DFT results

V_{N}^{0} in wurtzite aluminum nitride (N-rich chemical potentials, 48 atoms per supercell, biaxial ε∥ = +2.4% in (0001)) was studied in r2SCAN meta-GGA (remark: doubtful: it includes the strain energy of another functional's geometry), where its defect formation enthalpy ΔHf equals 6.68 eV.
A neutral N interstitial in WMoN2 [P63/mmc] (32-atom cell, from the pure elements) was studied in DFT (PBE), where its defect formation enthalpy ΔHf equals 5.12 eV.
Within r2SCAN+rVV10, V_{Zn}^{0} (site 3 of 3) in MgCd3Zn4O8 [Cm, #8] (32 atoms per supercell, pure elements as reference) (remark: doubtful: it includes the strain energy of another functional's geometry) is found to have a defect formation enthalpy ΔHf of 6.33 eV.
Within SevenNet-0 (machine-learned potential), V_{Al}^{0} (site 1 of 2) in InAl2N3 [P6_3mc, #186] (36 atoms per supercell, pure elements as reference) is found to have a defect formation enthalpy ΔHf of 8.18 eV.
H_{i}^{0} in InGaN2 [P3m1, #156] (36-atom supercell, -1% in-plane biaxial strain, (0001)-oriented in the ordered crystal's frame, pure-element reservoirs) was studied in DFT (PBE), where its defect formation enthalpy ΔHf equals 1.10 eV.
V_{Ge}^{0} in GeSi5 [Imm2, #44] (Ge-rich case, periodic cell with 30 atoms) was studied in TPSS (remark: doubtful: it includes the strain energy of another functional's geometry), where its defect formation enthalpy ΔHf equals 3.42 eV.
Within PW91, a neutral Al interstitial in GaAl4As5 [Imm2] (30-atom cell, from the pure elements) (remark: doubtful: it includes the strain energy of another functional's geometry) is found to have a defect formation enthalpy ΔHf of 3.44 eV.
Se_{S}^{0} in Y2SSe2 [P-6m2, #187] (35-atom supercell, -1% in-plane biaxial strain, (0001)-oriented in the ordered crystal's frame, pure-element reservoirs) was studied in DFT (PBEsol), where its defect formation enthalpy ΔHf equals 0.90 eV.